At the MACE-MPA-0 (machine-learned potential) level, Hf2GeSiO8 (#82) shows an E_form of -3.0 eV atom⁻¹.
At the DFT-r2SCAN level, CrMnAs2 (#58) shows a magnetic moment of 1.5 μB/atom.
In experiments on Si3N4 (amorphous), the electronic permittivity is 3.8. At the BLYP level, cubic silicon nitride shows an orientationally averaged electronic relative permittivity εr,∞ of 5.107.
At the DFT-PBE level, a two-dimensional crystal of bismuth triiodide (BiI3) shows a theoretical lowest direct bandgap of 2.696 eV.
According to DFT-r2SCAN, TiTaAl6 (#123) (-1% (001) biaxial strain) has a density of electronic states g(E) within roughly 0.2 eV on either side of the Fermi level of 0.245 states/eV per atom.
According to DFT-PBEsol, a two-dimensional crystal of WSSe (under an in-plane biaxial strain of +1%) has a ⟨dNN⟩ of 2.449 Å, an out-of-plane distance between the outermost atoms of 3.219 Å, a minimum first-shell distance around W of 2.412 Å and a longest W–X distance (X = first-shell neighbor) of 2.525 Å.
At the DFT-HSE06 level, a two-dimensional crystal of InScSTe2 (under an in-plane biaxial strain of +2%) (remark: doubtful) shows an electron affinity χ of 4.5 eV.
According to LAK, La3Hg (#139) has an average volume per atom of 35 Å³ per atom.
At the PET-OMAD-S (machine-learned potential) level, Nb3AsP2 (#8) (ordering with Cm symmetry, 42% of pairs unlike) shows an E_form of -1.0 eV atom⁻¹.
According to PET-OMat-S+D3(BJ) (machine-learned potential), ordered In0.5Ga0.5As (#8) (+1.6% uniaxial strain parallel to [010]) has an average volume per atom of 26 Å³ per atom.
According to revTPSS, Mn6RuPtO2 (P4/mmm) has a theoretical band gap of 0.0 eV.
According to SevenNet-l3i5 (machine-learned potential), Sr2TiZrO6 (#123) has an average volume per atom of 14 Å³ per atom.
At the DFT (LDA) level, Ga4O3 (P21/m) shows a density of electronic states g(E) within roughly 0.4 eV on either side of the Fermi level of 0.126 states/eV per atom.
At the rev-vdW-DF2 level, BaCdAsF (#129) (+3% uniaxial strain parallel to [001]) shows a directionally averaged hole effective mass (harmonic mean) of 0.346 m_e, an elastic strain energy of 2.703 meV atom⁻¹ and a longitudinal stress in uniaxial tension (+) or compression (−) of 1.224 GPa.
At the DFT-PBE level, Sn2Ge2STe3 (#8) shows a theoretical lowest direct bandgap of 0.496 eV.
At the DFT-r2SCAN level, a two-dimensional crystal of antimony telluride (Sb2Te3) shows an ionization energy of 5.2 eV.